Calculated properties

OH-terminated amorphous SiO₂ (4.1 OH nm⁻²), band of the Si-O stretch of O bonded to Hf and Si (the higher in wavenumber of 2 such; one mode per cell) at the reacting site after the step (O)2Hf(NEtMe)2* + H2O → (O)2Hf(NEtMe)(OH)* + HNEtMe (earlier: Hf(NEtMe)4 binds at O-H and loses NEtMe as HNEtMe, then the grafted group loses NEtMe as HNEtMe to another O-H), 1.5 nm² surface cell by r2SCAN+rVV10 (remark: not checked against measurements; one small patch, and a learned potential made the glass; the product may have lower forms) -> out-of-plane IR intensity per cell 160 km/mol
F at a subsurface interstitial site of Si-terminated PtSi(011), cell axes with b < a < c, 1.3 F/nm², most stable site 2.37–4.73 Å below the surface by r2SCAN+rVV10 on rescaled rev-vdW-DF2 geometries (remark: the same calculation in rev-vdW-DF2 missed its lab check on pure metals) -> ΔE_abs = E(host + F) + ½ E(H₂, gas) − E(host) − E(HF, gas) 2.04 eV, energy relative to adsorbed F 4.08 eV
rearranged form of fluorinated monoclinic HfO2(-111), with F, then modified (O replaced by 2 F: 4.6 per nm²), recoil ejection of HfF4 from the surface, outward normal recoil on the HfF₄ moiety as a whole, bridging ligands shared with neighbours included, surface coordination 2 Hf-F/2 F-Hf, Hf 1.26 Å down from the highest atom, 1.31 nm² surface cell, 0 K by r2SCAN -> mean Hf–F anchoring bond length, pre-kick 2.14 Å, mean F–Hf anchoring bond length, pre-kick 2.12 Å, mean hafnium-fluorine bond length within the group before the kick 1.96 Å, net charge of the group from Bader analysis before the impulse 0.04 e, Bader charge on the kicked Hf atom before the kick 2.77 e, mean Bader charge ⟨q_F⟩ of its bonding partners before the recoil -0.73 e
α-Al₂O₃ (#167), Ru_Al, charge 0, spin 1/2, about C3 symmetry, nucleus: O with 3 Al at 1.82 to 1.96 Å and 1 Ru at 2.01 Å, 2.01 Å from the atom with the most spin, mean of 3 alike by r2SCAN on HSE06 geometries (remark: in a test radical the isotropic part was over 25% off the all-electron value) -> ¹⁷O A_iso -6.28 MHz, axial component of the ¹⁷O hyperfine tensor, (A∥ − A_iso)/2 -5.62 MHz
C (Fd-3m), As on C's site next to Be on C's site, charge 0, spin 1/2, about C3v symmetry, nucleus: C with 4 C at 1.52 to 1.55 Å, 2.71 Å from the atom with the most spin, mean of 3 alike by r2SCAN on HSE06 geometries -> integrated spin magnetization in the atom's Voronoi volume 0.015 electrons
bare bixbyite In₂O₃(111) slab, etch step *InF2 + HF(g) → *InF2-F + H (on 1 O), where F is shared with In and In (HF splitting its H-F bond; once the site has reacted with 2 HF), cell area 1.78 nm² by r2SCAN+rVV10 (remark: not checked against measurements; an adsorbed atom ends beneath the surface; other bonds change too) -> energy change for the same dissociation from isolated reactants to the lowest-energy product found, in any bonding arrangement -0.78 eV
gaseous Ni(EtCp)(OH), name: (ethylcyclopentadienyl)(hydroxo)nickel by binary-encounter-Bethe (BEB) theory on G0W0 levels//ωB97X-D3(BJ) (remark: not checked against measurements) -> maximum total ionisation cross section by electron impact 22.3 Å², incident electron energy at maximum ionization cross section 85 eV
zircon-type HfSiO₄, P_Si, charge -1, atom: O with 1 P at 1.57 Å and 2 Hf at 2.20 to 2.24 Å, 1.6 Å from the defect by HSE06 ΔSCF on r2SCAN geometries (remark: such values missed their lab check) -> O 1s core-level shift relative to the perfect crystal 0.23 eV
bare AlAs (110) surface, reaction Be (adatom) + Al (top layer) → Be (top layer) + Al (adatom) (incorporation of an adatom), cell area 1.36 nm² by HSE06-D3(BJ)//r2SCAN+rVV10 (remark: not checked against measurements) -> incorporation energy (negative = favorable) -0.95 eV
(2×1) Ge(100) with one chlorine atom chemisorbed on each atom of the surface dimers, etch step (*Ge)2(*GeCl)GeCl + HF(g) → (*Ge)2GeClF + *GeHCl (HF breaking the Ge-Ge dimer bond), cell area 1.28 nm² by r2SCAN+rVV10 (remark: not checked against measurements) -> adsorption energy E_ads before reaction (negative = exothermic) -0.36 eV
rutile GeO₂, Cu_Ge, spin state with total moment 4 μB for defect charge +1 and 3 μB for defect charge 0 by DD-r2SCAN + one-dimensional multiphonon theory with HSE06 coupling (remark: from an extrapolated curve; such values missed their lab check badly, and real capture can be far faster) -> direct NMP hole capture cross section, 300 K, charge state 0 5.6e-15 cm²
bare Mo(110), band of the rock of CH3 bonded to C (mixed with the wag of CH2 bonded to C and Zn; the 2nd highest in wavenumber of 5 such; one mode per cell) at the reacting site after the step ZnEt2 → ZnEt* + Et*, 1.1 nm² cell by r2SCAN+rVV10 (remark: not checked against measurements; the product may have lower forms) -> out-of-plane IR intensity per cell 25 km/mol
Si-O scission by HF(aq) in SiF₃-OHf(OH)₃ (Hf silicate cluster), associative attack at 1 molar etchant, with 3 more water molecules included explicitly by ωB97M-V/C-PCM//B3LYP-D4 (remark: this method missed its lab check; in ωB97M-V/SMD it lies below a neighboring minimum, so is no barrier from that side; includes the metal's uptake of water; the metal may hold too few waters; forms with a further bridge, which can be much lower, were left out) -> Gibbs free energy change at 25 °C from the separated reactants to transition state 4 (H-transfer step) -75.6 kJ mol⁻¹
the gas-phase oxidative addition Rh(C2H4)2(acac) + H2S → RhH(C2H4)2(acac)(SH), acac: acetylacetonate by ωB97M-V//ωB97X-D3(BJ) -> ratio of the Eckart tunneling-corrected to the uncorrected rate constant for the highest TS at 100 °C 1.4, ratio of the Eckart tunneling-corrected to the uncorrected rate constant for the highest TS at 200 °C 1.3, ratio of the Eckart tunneling-corrected to the uncorrected rate constant for the highest TS at 300 °C 1.2, ratio of the Eckart tunneling-corrected to the uncorrected rate constant for the highest TS at 400 °C 1.1
HF₂⁻-mediated Ge–Si bond breaking with NH₄⁺ participation in the SiGe model compound Ge(OH)₃-SiH₃ in water, 3 additional explicit water molecules, 1 M preassociated etchant, alternative associative pathway, not the lowest path found by ωB97M-V/C-PCM//B3LYP-D4 (remark: this method missed its lab check; ωB97M-V's barriers for Ge and SiGe are far above those from measured etch rates) -> overall free-energy barrier ΔG‡ (25 °C, largest climb from the reactants or any earlier minimum) 169.7 kJ mol⁻¹
a-InGaZnO₄ cooled at a rate of 3 × 10¹² K/s, O atom (of a hydroxyl; neighbours Zn at 2.00 Å (which has 5 O), Zn at 2.05 Å (4 O), In at 2.21 Å (5 O); H at 1.001 Å; 1.0 Å from the defect) at interstitial H (charge +1; as a hydroxyl; nearest metals Zn at 2.4 Å, Zn at 2.4 Å, In at 2.5 Å, Ga at 2.6 Å and Ga at 2.9 Å) by r2SCAN with half a core hole (remark: such values missed their lab check; a learned potential made the glass; includes a lasting rearrangement of the glass) -> O K-edge XAS onset shift vs. the same atom in the defect-free structure 1.99 eV, change in oxygen K-edge X-ray absorption centroid energy from that of the same atom without the defect 1.59 eV
intermediate of the gas-phase oxidative addition Ru(Me-amd)2(CO) + CH4 → RuH(Me-amd)2(CH3)(CO), singlet, with both the old and the new bonds; Me-amd: N,N'-dimethylacetamidinate by PBE0-D3(BJ)//ωB97X-D3(BJ) (remark: not checked against measurements) -> relative enthalpy at 298 K (vs. separated reactants) -5.2 kJ mol⁻¹
outward diffusion of O at the Ru(10-11) surface, the most weakly bound atom of an adsorbed layer of 15.1 O atoms/nm² (10 per cell), with the others left on the surface, from its most stable site up to 2.15 Å deep to that on the surface by r2SCAN+rVV10 + harmonic transition-state theory on rescaled rev-vdW-DF2 geometries and vibrations (remark: not checked against measurements; a lower route may have been missed; the highest saddle may be that of a move along the surface) -> log₁₀(k/s⁻¹) at 200 °C -1.0, log₁₀(k/s⁻¹) at 300 °C 1.5, log₁₀(k/s⁻¹) at 400 °C 3.3
β-Ga₂O₃ (#12), C_O–Sn_Ga center, charge 0, spin 1/2, on the Ga site with 6 O at a mean 2.00 Å and the O site with 3 Ga at a mean 1.87 Å, about Cs symmetry, nucleus: O with 3 Ga at 1.84 to 1.97 Å, 2.95 Å from the atom with the most spin by r2SCAN on HSE06 geometries (remark: this charge is never the stable one; in a test radical the isotropic part was over 25% off the all-electron value) -> ¹⁷O A_iso -16.1 MHz, axial component of the ¹⁷O hyperfine tensor, (A∥ − A_iso)/2 -5.48 MHz
Ir(111), with a quarter layer of O in fcc hollows (2×2), Si atom (bonded to 3 H and Cl) of intact adsorbed SiH3Cl, coverage 0.98 per nm² by r2SCAN+rVV10 (remark: at best metastable, as a reacted form is lower) -> smallest bonded Si–H distance 1.47 Å, maximum bond distance r_max(Si–H) 1.48 Å, length of the Si–Cl bond 2.11 Å, height relative to the topmost heavy atom of the surface before adsorption 2.3 Å
(001) face of silicon (2×1 structure, rest of the surface covered with H), band of the Si-H stretch of SiH bonded to three Si (one mode per cell) at the reacting site after the step H2O(g) → OH* + H* (at the two atoms of one dimer (bare Si and bare Ge)), 2.4 nm² surface cell by r2SCAN+rVV10 (remark: the product may have lower forms) -> ⟨d⟩ of the stretching bonds 1.496 Å, axial component of the bond's Cartesian interatomic force constant 15.8 eV/Å²
baddeleyite (ZrO₂), Ca_Zr–Hᵢ center, charge -1, atom: O with 3 Zr at 2.10 to 2.21 Å and 1 Ca at 2.29 Å, 2.3 Å from the defect by r2SCAN -> ground-state partial charge on oxygen from Bader analysis -1.36 e, change in O Bader charge relative to the perfect crystal 0.00 e
gas-phase abstraction SiH(N(CH3)2)3 + H → SiH(N(CH2)(CH3))(N(CH3)2)2 + H2 by PW6B95-D3(BJ)//ωB97X-D3(BJ) (remark: the same calculation in ωB97M-V missed its lab check on activation energies) -> H(TS) − H(separated reactants) at 298 K on the doublet (S = 1/2) surface -0.4 kJ mol⁻¹
O vacancy near the interface of amorphous HfO₂ on single-layer WS₂, within amorphous HfO₂ at 6.1 Å from interface 2, bonded neighbors of site: 3 Hf, EF − EV(monolayer WS₂) = 0, vs. molecular O₂ by HSE06+D3(BJ) (remark: one site in one model; a nearby site is lower; a lower state of another sort isn't counted; not converged with the cell's size; a lower structure may be missing; not checked against measurements) -> formation energy of the +2 charge state 0.58 eV
gas-phase abstraction by F from Al(CH₃CH(CH₃)O)(CH₃)₂, giving Al(CH₃C(CH₃)O)(CH₃)₂ + HF by r2SCAN-D4//ωB97X-D3(BJ) (remark: the same calculation in ωB97M-V missed its lab check on activation energies; the saddle lies below the separated products) -> H(TS) − H(separated reactants) at 298 K on the doublet (S = 1/2) surface -277.1 kJ mol⁻¹
Rh (#225), Hᵢ, periodic simulation cell of 108 sites by r2SCAN (remark: not checked against measurements) -> site preference energy over off-center H in a vacant Rh site (any replaced atom returned to the bulk) 1.32 eV
TiSi₂ (#70), fluorine atoms randomly occupying silicon lattice sites, Si-site fraction 18%, overall site fraction 11.9/100 by r2SCAN on PBEsol geometries (remark: the lattice partly rebuilt itself on relaxing) -> approx. Ti share of PDOS(EF) 82 %, approx. Si share of PDOS(EF) 16 %, approx. F share of PDOS(EF) 3 %
aqueous conversion of [Ga(C10H13N2O8)(H2O)] (octahedral, singlet, ligand bound by 2 amine N and 3 carboxyl O, protonated at carboxyl O) to [Ga(C10H13N2O8)] (octahedral, singlet, ligand bound by 2 amine N and 4 carboxyl O, protonated at carboxyl O), balanced by liquid water; ligand, in any protonation state: ethylenediaminetetraacetate by r2SCAN-D4/SMD//B3LYP-D4 with no outer waters (remark: not checked against measurements) -> standard Gibbs free energy change at 25 °C 3.3 kJ mol⁻¹
the reaction Si2H6* → SiH3SiH2* + H* on Si-terminated CoSi2(111) precovered with 4.0 (Cp) per nm², 1.49 nm² cell by harmonic transition-state theory on optB88-vdW//rev-vdW-DF2 (remark: the same calculation in rev-vdW-DF2 missed its lab check on clean surfaces' barriers; the layer has a lower arrangement that the search missed) -> log10 of the forward rate constant in s⁻¹ at 200 °C 0.0, log10 of the forward rate constant in s⁻¹ at 300 °C 2.0, log10 of the forward rate constant in s⁻¹ at 400 °C 3.5, log10 of the probability of reaction per impinging gas molecule at 300 °C, provided the layer does not block it -8.7
GaN, Ca_Ga–Mg_Ga center, charge -1, spin 1/2, about Cs symmetry, nucleus: Ga with 4 N at 1.93 to 1.94 Å, 1.93 Å from the atom with the most spin, mean of 2 alike by PBEsol on HSE06 geometries (remark: the isotropic part lacks core polarization) -> isotropic hf interaction constant a of ⁶⁹Ga -73.3 MHz, anisotropic part (A∥ − a_iso)/2 of the ⁶⁹Ga hyperfine interaction 2.39 MHz
polar Pca2₁ phase of Hf₀.₅Zr₀.₅O₂ with 12.5 cat.% Ce, (111) epitaxial film, biaxial strain of 0%, alloy modelled by one Hf₁₄Zr₁₄Ce₄O₆₄ SQS, spatially uniform switching where the spacer layers turn polar and the polar layers turn into spacers by r2SCAN+rVV10 (remark: not checked against measurements) -> polarization switching barrier 39.9 meV per formula unit, energy difference between the reversed and initial states at fixed dopant positions 5.1 meV per formula unit, Psp (half the switching charge along c) 48.0 μC cm⁻², spontaneous polarization Ps perpendicular to the film plane 28.0 μC cm⁻²
amorphous indium-gallium oxide (2:1 In:Ga), O atom (bonded to 1 In and 2 Ga; 2.85 Å from the defect) at an O vacancy (charge +2; the missing O was bonded to 1 In and 2 Ga; nearest metals Ga at 2.6 Å, In at 2.7 Å, In at 2.9 Å, Ga at 2.9 Å and Ga at 3.5 Å) by LAK on r2SCAN geometries (remark: such values missed their lab check; a learned potential made the glass; includes a lasting rearrangement of the glass) -> ¹⁷O QCC (C_Q) 5.35 MHz